{"compound": "BaAu2SnSe4", "space_group": "I222", "method": "r²SCAN+SOC", "valence-band spin splitting Δv [meV]": 24, "valence-band spin-splitting coefficient α [eV Å]": 0.33, "spin splitting of the conduction band [meV]": 4, "conduction-band spin-splitting coefficient α [eV Å]": 0.19}
{"compound": "Sc2BiTe", "space_group": "R3m", "method": "r²SCAN+rVV10", "magnetisation μ0M [T]": 0.070, "spin polarization P at the Fermi energy [%]": 7}
{"compound": "Bi3PSe3", "space_group": "P2_1/m", "method": "r²SCAN+rVV10", "convex hull distance ΔE_hull [meV atom⁻¹]": 69, "cohesion energy [eV per atom]": 3.00, "crystallographic density Dx [g/cm³]": 7.29, "energy of formation including the spin-orbit interaction [eV per atom]": -0.147}
{"compound": "K2Cr2AsSe6", "space_group": "C2/m", "method": "r²SCAN+rVV10 shifted to the HSE06 gap", "refractive index at 589 nm normal to the ab plane": 2.77, "refractive index along the b axis at 589 nm": 3.74, "refractive index for 589 nm light polarised parallel to the a-axis": 3.79}
{"compound": "Ti10Sn6Si", "space_group": "P-31m", "method": "DFT-r2SCAN", "D(EF) with spin-orbit interaction [per eV per atom]": 0.67}
{"compound": "Ba2PtGaN", "space_group": "P21/m", "method": "r²SCAN+rVV10", "450 nm reflectance [%]": 40, "550 nm reflectance [%]": 36, "633 nm reflectance [%]": 30, "650 nm reflectance [%]": 28}
{"compound": "Ba2Ca(HPO4)2(H2PO4)2", "space_group": "P21/c", "method": "DFT-r2SCAN", "me*[010] [m0]": 0.48, "electron effective mass me* at 3° to [10−1] [m0]": 0.49, "conduction-band effective mass 25° off the bc-plane normal [m0]": 0.53}
{"compound": "CoPt2Te6", "space_group": "C2/m", "method": "r²SCAN+rVV10", "mean Co Bader volume [Å^3]": 12.2, "mean Pt Bader volume [Å^3]": 20.4, "mean Te Bader volume [Å^3]": 30.2}
{"compound": "Nb6RuIr", "space_group": "Pm-3", "method": "DFT-r2SCAN", "partial DOS of Nb 4d states at EF per eV and Nb atom": 0.49, "partial DOS of Ru 4d states at EF per eV and Ru atom": 0.39, "partial DOS of Ir 5d states at EF per eV and Ir atom": 0.32}
{"compound": "Rb3AcBi2S6", "space_group": "C2/m", "method": "r²SCAN+rVV10", "energy separation ΔE to the next valence band [eV]": 0.12}
{"compound": "Cs3NbBr7", "space_group": "Cm", "method": "r²SCAN+rVV10", "main component Vzz of the EFG tensor at Nb [×10²¹ V/m²]": -12.3, "asymmetry parameter of the electric field gradient at Nb": 0.70, "magnitude of the Nb quadrupole coupling constant [MHz]": 95.5, "Nb NQR frequency ν_NQR (highest line) [MHz]": 15.3}
{"compound": "NaScB2O5", "space_group": "P2_1/c", "method": "r²SCAN+SOC", "valence-band spin splitting Δv [meV]": 0.00, "valence-band spin-splitting coefficient α [eV Å]": 0.00, "spin splitting of the conduction band [meV]": 0.00, "conduction-band spin-splitting coefficient α [eV Å]": 0.00}